BaGa2Se4 (barium gallium selenide) [Cccm], H at an interstitial site; r2SCAN+rVV10 with HSE06 band edges; no. of unpaired electrons for defect charge +1: 0.00; no. of unpaired electrons for defect charge 0: 1; no. of unpaired electrons for defect charge -1: 0.00
La3AlO6 (lanthanum aluminum oxide) [Cmc21], O vacancy, site multiplicity 8, Wyckoff letter b, coordinates 0.16, 0.01, 0.27; r2SCAN with HSE06 band edges; no. of unpaired electrons for defect charge +2: 0.00; no. of unpaired electrons for defect charge +1: 1; no. of unpaired electrons for defect charge 0: 0.00; no. of unpaired electrons for defect charge -1: 1; no. of unpaired electrons for defect charge -2: 2
CuZn2AlS4 (copper zinc aluminum sulfide) [I-42m], Zn-site Li; r2SCAN with HSE06 band edges (remark: further charges may be stable); no. of unpaired electrons for defect charge 0: 1; no. of unpaired electrons for defect charge -1: 0.00
Sr3GaN3 (strontium gallium nitride) [P63/m], Ga-site Mg; r2SCAN with HSE06 band edges; no. of unpaired electrons for defect charge +3: 2; no. of unpaired electrons for defect charge 0: 1; no. of unpaired electrons for defect charge -1: 0.00
Mg5CdO6 (magnesium cadmium oxide) [C2/m], O vacancy, 8j site at (0.24, 0.18, 0.24); r2SCAN with HSE06 band edges (remark: further charges may be stable); no. of unpaired electrons for defect charge +2: 0.00; no. of unpaired electrons for defect charge +1: 1; no. of unpaired electrons for defect charge 0: 0.00
beta-gallium selenide, Se-site N; r2SCAN+rVV10 with HSE06 band edges; no. of unpaired electrons for defect charge 0: 1; no. of unpaired electrons for defect charge -1: 0.00
layered hexagonal MgMoN2, Mo on the Mg site; r2SCAN with HSE06 band edges (remark: further charges may be stable); no. of unpaired electrons for defect charge +1: 3
h-boron nitride, Li at an interstitial site; r2SCAN+rVV10 with HSE06 band edges (remark: further charges may be stable; The perfect crystal gains by a distortion that a defect or a carrier set off in another calculation, so it is probably unstable at 0 K, and these numbers are for the undistorted form); no. of unpaired electrons for defect charge +1: 0.00; no. of unpaired electrons for defect charge 0: 1
BeGeN2 [Pna21], interstitial N; r2SCAN with HSE06 band edges; no. of unpaired electrons for defect charge +2: 1; no. of unpaired electrons for defect charge +1: 2; no. of unpaired electrons for defect charge 0: 1; no. of unpaired electrons for defect charge -1: 0.00; no. of unpaired electrons for defect charge -3: 0.00
ZnPdF6 (zinc palladium fluoride) [R-3], F-site S; r2SCAN with HSE06 band edges; no. of unpaired electrons for defect charge +2: 1; no. of unpaired electrons for defect charge 0: 1
BaAgSeF [P4/nmm], Se-site N; r2SCAN with HSE06 band edges; no. of unpaired electrons for defect charge +1: 2; no. of unpaired electrons for defect charge 0: 1; no. of unpaired electrons for defect charge -1: 0.00
La-Au-Bi compound La3Au3Bi4 [I-43d], Bi-site C; r2SCAN+rVV10 with HSE06 band edges; no. of unpaired electrons for defect charge +1: 0.00; no. of unpaired electrons for defect charge 0: 1; no. of unpaired electrons for defect charge -1: 0.00
K6Si2O7 [P21/c], Si-site Al; r2SCAN with HSE06 band edges (remark: further charges may be stable); no. of unpaired electrons for defect charge 0: 1; no. of unpaired electrons for defect charge -1: 0.00
Cu2ZnGeSe2S2 [Pmn21], Zn-site Cr; r2SCAN with HSE06 band edges (remark: further charges may be stable); no. of unpaired electrons for defect charge +1: 3; no. of unpaired electrons for defect charge 0: 4; no. of unpaired electrons for defect charge -1: 5
wolframite-type scandium tantalate [P2/c], Sc on the Ta site; r2SCAN with HSE06 band edges (remark: further charges may be stable); no. of unpaired electrons for defect charge +3: 1; no. of unpaired electrons for defect charge +2: 0.00; no. of unpaired electrons for defect charge -1: 1; no. of unpaired electrons for defect charge -2: 0.00
zircon-type ScVO4 [I41/amd], V vacancy; r2SCAN with HSE06 band edges (remark: further charges may be stable); no. of unpaired electrons for defect charge -5: 0.00